Simulation summary

rutile (TiO2), aluminum incorporated on the titanium sublattice, net spin 1 μB at charge 0 and 0 μB at charge -1 | hybrid DFT (HSE06) (remark: depends on the cell's size) | generalized coordinate change ΔQ, charge states 0/-1 3.93 amu^½ Å | largest atomic displacement between the 0 and -1 charge states 0.25 Å